DFT (LDA) run on Sr2MgAu4Ge3 in P-4m2, #115, neutral gold vacancy defect (site 3 of 3), 30-atom cell finished: N(E) within ~0.4 eV of EF = 0.423 states/eV per atom
GFN1-xTB (tight binding) run on Ge6Si3C in Cm, #8, tin-on-germanium substitution (site 3 of 6), 1 in 18 finished: N(E) within ~0.4 eV of EF = 0.120 states/eV per atom
r²SCAN+D3(BJ) run on WVS2Se2 in P1, #1, neutral vanadium vacancy defect (next to 1 S and 5 Se), 24-atom cell finished: N(E) within ~0.4 eV of EF = 0.357 states/eV per atom
DFT-HSE06 run on Ag2TcI6 in R-3, #148, neutral silver vacancy defect, 36-atom cell finished: N(E) within ~0.4 eV of EF = 0.648 states/eV per atom
DFT-PBEsol run on Ba3Au8Sn3 in P-1, #2, aluminum-on-tin substitution (5-fold site), 1 in 6 finished: N(E) within ~0.4 eV of EF = 0.411 states/eV per atom
DFT-PBEsol run on WAl5 in P6_322, #182, arsenic-on-aluminum substitution (site 2 of 3), 1 in 40 finished: N(E) within ~0.4 eV of EF = 0.228 states/eV per atom
DFT-r2SCAN run on CaLa2CSn in P4/mmm, #123 finished: N(E) within ~0.4 eV of EF = 0.282 states/eV per atom
DFT-PBEsol run on HfPd3 in Pm-3m, #221, titanium-on-hafnium substitution, 1 in 8 (remark: doubtful: the average over energy may be far from the value at the Fermi level itself, and can even change the other way) finished: N(E) within ~0.4 eV of EF = 0.381 states/eV per atom
rMS-RPBEl run on PdBiS in P213, neutral Pd vacancy, 24-atom cell finished: N(E) within ~0.4 eV of EF = 0.348 states/eV per atom
DFT-r2SCAN run on Sc3Pd12Sb in P4/mmm, #123, neutral palladium vacancy defect (site 5 of 5), 32-atom cell finished: N(E) within ~0.4 eV of EF = 0.461 states/eV per atom
DFT-r2SCAN run on Ta3Ag2 in Fmmm, #69 finished: N(E) within ~0.4 eV of EF = 0.566 states/eV per atom, Voigt–Reuss–Hill shear modulus = 68.81 GPa, modulus of elasticity (Hill average) = 182.1 GPa, νH = 0.324, longitudinal wave velocity of the polycrystalline aggregate = 4.285 km/s, transverse acoustic velocity vT in polycrystalline form = 2.188 km/s
DFT-HSE06 run on NiZnAs in F-43m, #216, indium-on-zinc substitution, 1 in 8 finished: N(E) within ~0.4 eV of EF = 0.322 states/eV per atom
HSEsol run on MgY3Sc3Se8 in R-3m, #166, neutral yttrium vacancy defect, 30-atom cell finished: N(E) within ~0.4 eV of EF = 0.227 states/eV per atom
BEEF-vdW run on IrGe2 in C2/m (remark: doubtful) finished: N(E) within ~0.4 eV of EF = 0.351 states/eV per atom
r²SCAN+SOC run on Sc4Ge2N in I4/mmm, #139 finished: N(E) within ~0.4 eV of EF = 0.650 states/eV per atom
HISS run on Ir7Ga in Fm-3m, #225, nickel-on-iridium substitution (next to 12 Ir), 14.3% Ni finished: N(E) within ~0.4 eV of EF = 0.835 states/eV per atom
rSCAN run on Nb2Cr3Mo in R-3m, #166 finished: N(E) within ~0.4 eV of EF = 1.076 states/eV per atom
mBEEF run on Ti3Nb3Si4 in Amm2, #38 finished: N(E) within ~0.4 eV of EF = 0.394 states/eV per atom
DFT-PBEsol run on Fe2PtNi9 in Cmmm, #65 finished: N(E) within ~0.4 eV of EF = 1.097 states/eV per atom, electron spin polarization in an energy window around EF = -50.01 %, highest spin magnetic moment among all atomic sites = 2.817 μB
DFT-PBEsol run on LiCu2Si in Fm-3m, #225, silver-on-copper substitution, 1 in 16 finished: N(E) within ~0.4 eV of EF = 0.215 states/eV per atom
optB88-vdW run on Sn3Ge7Si2 in C2, #5, neutral tin vacancy defect (next to 2 Ge and 2 Sn), 36-atom cell finished: N(E) within ~0.4 eV of EF = 0.154 states/eV per atom
r²SCAN+SOC run on VCuGa2 in P4/mmm, neutral V-on-Cu antisite, 32-atom cell finished: N(E) within ~0.4 eV of EF = 0.392 states/eV per atom
DFT-HSE06 run on Sr2Au3Ga4Sb in C222, #21, zinc-on-gallium substitution (site 1 of 3), 1 in 12 finished: N(E) within ~0.4 eV of EF = 0.341 states/eV per atom
r²SCAN+D3(BJ) run on Ta2W4PS9Se2 in P1, #1, far pair finished: N(E) within ~0.4 eV of EF = 0.419 states/eV per atom, defect pairing energy (negative when pairing is favourable) = -0.007 eV